Crystal  Symmetry  Functional  Average bond length from P to its 2 closest atoms [Å]
Cs3RbCu2P2  Pm  r2SCAN  2.224
monoclinic rubidium potassium silver phosphide (RbKAgP)  P2<sub>1</sub>/m  HSE06  2.453